First-principles data

formula, system, theory, remark, result
clean (100) surface of TaC, "etch step CCl4(g) → CCl3 (on 2 Ta) + Cl (on 1 Ta), where the CCl3 is held only through its Cl, with no bond from its C to the surface (CCl4 breaking its C-Cl bond), 1.29 nm² cell", RPBE//r2SCAN+rVV10, not checked against measurements; a far lower form of the product probably exists, ΔE_rxn (separated reactants → product) -1.41 eV
(111) surface of germanium with every outermost atom terminated by a single hydrogen atom, "etch step (*Ge)GeHF2 → *GeF + GeHF(g) (GeHF leaving), 1.25 nm² cell", HSE06-D3(BJ)//r2SCAN+rVV10, r2SCAN+rVV10 missed its lab check on desorption, reaction energy to separated products 2.06 eV
the reaction O2* → 2 O* on Al/Cu-terminated θ-CuAl2(101), -, optB88-vdW//rev-vdW-DF2, not checked against measurements, reaction energy with each species adsorbed separately -5.31 eV
elementary step HCOOH* → CHOH* + O* on EtCp-covered Ir(111) (1.9 EtCp nm⁻²), 1.61 nm² cell, RPBE//rev-vdW-DF2, not checked against measurements, reaction energy with each species adsorbed separately 0.69 eV
reaction Al(N(CH3)2)2F* → Al(N(CH3)2)F* + N(CH3)2* on Al-terminated D023-ZrAl3(110), -, rev-vdW-DF2, this method puts whole depositions too far uphill, reaction energy with each species adsorbed separately -0.12 eV
the reaction CH4* → CH3* + H* on Al/Rh-terminated RhAl(110) precovered with 7.9 CH3 per nm², 1.01 nm² cell, r2SCAN+rVV10//rev-vdW-DF2, not checked against measurements, reaction energy with each species adsorbed separately 0.97 eV
(110) surface of silicon with every outermost atom terminated by a single hydrogen atom, "etch step (*Si)(*SiH)2SiH + F2(g) → (*Si)(*SiH)SiHF + *SiHF (F2 breaking the Si-Si chain bond), 1.25 nm² cell", HSE06-D3(BJ)//r2SCAN+rVV10, not checked against measurements; the molecule's second half may instead land elsewhere or escape, ΔE (separated reactants → product) -6.66 eV
amorphous La2Si2O7, "reaction La-O + HCl → La-Cl + H-O of one molecule with one La-O bond, at one 2.41 Å bond picked for a low transition state, with the attacked La bonded to 7 O, and the leaving O to 1 Si and 2 La at angles of 97° and 121° to the bond", r2SCAN on r2SCAN+rVV10 geometries, the same calculation in r2SCAN+rVV10 missed its lab check on reaction energies; a learned potential made the glass; other bonds change too; the search is unsure in glasses with a metal; the molecule falls apart with no barrier; the attacked bond doesn't fully break, "reaction energy ΔE referenced to the isolated molecule and the bare glass, negative if favorable -1.10 eV"
amorphous SiO2 with a surface OH density of 4.1 nm⁻², "reaction O-H* + MgCp2 → O-Mg(C5H5)* + CpH (first ligand exchange), 1.45 nm² cell", HSE06-D3(BJ)//r2SCAN+rVV10, not checked against measurements; one patch of a glass that a learned potential made; the reference surface relaxed to a lower form, E(separated products) − E(separated reactants) -0.88 eV; net energy change from isolated reactants to isolated products at the most favorable site examined -0.96 eV; pre-desorption reaction energy E_rxn (vs. separated reactants) -1.58 eV; ΔE for desorption of the volatile product 0.70 eV
a-As2Se3, "reaction Se-Se + H2O → Se-OH + H-Se of one molecule with one Se-Se bond, at one 2.31 Å bond picked as typical, with the attacked Se bonded to 1 Se and 1 As, and the leaving Se to 1 Se and 1 As at an angle of 103° to the bond", r2SCAN+rVV10, this method missed its lab check on reaction energies; a learned potential made the glass, "reaction energy ΔE referenced to the isolated molecule and the bare glass, negative if favorable 1.02 eV"
the reaction CH3CCH2* → CH2CCH2* + H* on Hf/N-terminated HfN(100), -, r2SCAN+rVV10//rev-vdW-DF2, not checked against measurements, reaction energy with each species adsorbed separately -0.39 eV
the reaction HfI4* + SiI3* → HfI3* + SiI4* on Si-terminated HfSi(210) (axes b < c < a), -, r2SCAN+rVV10//rev-vdW-DF2, this method puts whole depositions too far uphill; an adsorbate has partly split; a pose with a barely broken bond is lower, reaction energy with each species adsorbed separately 0.51 eV